Computed values

compound	symmetry	method	calculated band gap [eV]
BaPbF6	R-3	HSE	5.5